Computed values

zinc-blende GaP (F-43m, #216), Se dopant on a Ga site, 6.25% Se | DFT-HSE06 (remark: doubtful) | calculated widest gap in the density of states around EF: 0.639 eV [experiment: undoped GaP (zincblende, F-43m): band gap 2.2 eV (300 K)]
monoclinic As6BGa5 (Cm, #8) | DFT-HSE06 | calculated widest gap in the density of states around EF: 1.075 eV | calculated HOMO-LUMO gap: 1.075 eV
tetragonal Au2Ba5O8 (I4/mmm, #139) | DD-r2SCANH | calculated widest gap in the density of states around EF: 3.321 eV | calculated HOMO-LUMO gap: 3.321 eV
orthorhombic AlInN4Sc2 (Cmmm, #65), Mg dopant on an Al site, 1 in 6 | DFT-HSE06 | calculated widest gap in the density of states around EF: 2.046 eV | calculated HOMO-LUMO gap: 0.000 eV
tetragonal AgBeO4V (I-4, #82), neutral native Be interstitial, 35-atom cell | DFT-HSE06 (remark: doubtful) | calculated widest gap in the density of states around EF: 2.375 eV
cubic Cs2H6NaSc (Fm-3m, #225), neutral antisite Na on the Sc sublattice, 40-atom cell | DFT-HSE06 | calculated widest gap in the density of states around EF: 3.062 eV | calculated HOMO-LUMO gap: 0.502 eV | net μ_spin per cell: 2 μB | highest spin magnetic moment among all atomic sites: 0.274 μB
tetragonal Ag3CuIn4Te8 (P-4, #81), As dopant on a Te site (next to 1 Ag, 1 Cu and 2 In), 1 in 16 | DFT-HSE06 | calculated widest gap in the density of states around EF: 0.807 eV | calculated HOMO-LUMO gap: 0.000 eV
Sr2AlNbO6 (I4/m), neutral O vacancy (site 2 of 2), 40-atom cell | DFT-HSE06 | calculated widest gap in the density of states around EF: 3.262 eV | calculated HOMO-LUMO gap: 1.191 eV